Calculated properties

GdSiO [R-3m, rhombohedral] was studied in DFT-HSE06, where its calculated band gap equals 1.09 eV.

Er2OBr3 [C2/m, monoclinic] was studied in DFT-HSE06 (remark: 4f levels left out), where its calculated band gap equals 1.53 eV.

CrMnAs [F-43m, cubic] was studied in DFT-HSE06, where its calculated band gap equals 0.00 eV.

BaPb3Cl8 [I4/mmm] was studied in DFT-HSE06, where its calculated band gap equals 4.29 eV.

Within DFT-HSE06, RbPdAlF6 [Pnma, orthorhombic] is found to have a calculated band gap of 3.69 eV.

Zr2ON2 [P1, triclinic] was studied in DFT-HSE06, where its calculated band gap equals 2.86 eV.

Ca4Mg4Fe3H22 [P-43m, cubic] was studied in DFT-HSE06, where its calculated band gap equals 3.82 eV.

Within GW (G0W0 from r2SCAN), rock-salt barium telluride [Fm-3m, cubic] is found to have a calculated band gap of 3.03 eV.